DFT results

TiF3, sheet by PBEsol -> density of states within about 0.2 eV of the Fermi level 1.024 states/eV per atom, spin polarisation near the Fermi level 100 %, largest spin moment on one atom 0.814 μB
HfVCSi (R3m) by PBEsol -> density of states within about 0.2 eV of the Fermi level 0.698 states/eV per atom, mean Fermi velocity 2.847 10⁵ m/s, spin polarisation near the Fermi level 0.20 %, largest spin moment on one atom 0.260 μB
NbWS2Se2 (P-6m2), +3% biaxial strain in the (0001) plane, other dimensions held by PBE+D3(BJ) -> density of states within about 0.2 eV of the Fermi level 0.453 states/eV per atom, energy relative to the unstrained cell 23.45 meV/atom, mean in-plane stress, positive in tension 6.446 GPa
orthorhombic RuNbN2 (Pmm2, orthorhombic) by PBEsol -> density of states within about 0.2 eV of the Fermi level 0.496 states/eV per atom, mean Fermi velocity 3.497 10⁵ m/s
orthorhombic AuCuIn8 (C222, orthorhombic) by PBEsol (remark: doubtful) -> density of states within about 0.2 eV of the Fermi level 0.367 states/eV per atom
rhombohedral PtNiCu2 (R3m, rhombohedral) by PBEsol -> density of states within about 0.2 eV of the Fermi level 0.865 states/eV per atom, mean Fermi velocity 3.589 10⁵ m/s, spin polarisation near the Fermi level -49.58 %, largest spin moment on one atom 0.432 μB
anti-ThCr2Si2-type Er2BiO2, pressurized to 4 GPa by PBEsol (remark: doubtful) -> density of states within about 0.2 eV of the Fermi level 2.663 states/eV per atom
B1 NbC, pressurized to 10 GPa by r²SCAN -> density of states within about 0.2 eV of the Fermi level 0.341 states/eV per atom, mean Fermi velocity 8.653 10⁵ m/s
hexagonal Co5Cu (P-62m, hexagonal), +1.2% [1-100] uniaxial strain by LDA -> density of states within about 0.2 eV of the Fermi level 0.824 states/eV per atom, spin polarisation near the Fermi level -59.53 %, largest spin moment on one atom 1.542 μB
tetragonal Nb2SiC (P4/mmm, tetragonal) by PBE+SOC -> density of states within about 0.2 eV of the Fermi level 0.529 states/eV per atom, mean Fermi velocity 5.620 10⁵ m/s
trigonal RhCo2Ag (P3m1, trigonal) by SCAN -> density of states within about 0.2 eV of the Fermi level 0.679 states/eV per atom, mean Fermi velocity 4.134 10⁵ m/s, spin polarisation near the Fermi level -49.30 %, largest spin moment on one atom 2.024 μB
Ni4GeSi3 (R3), -1% biaxial strain in the (0001) plane by PBEsol -> density of states within about 0.2 eV of the Fermi level 0.342 states/eV per atom, energy relative to the unstrained cell 1.938 meV/atom, mean in-plane stress, positive in tension -2.710 GPa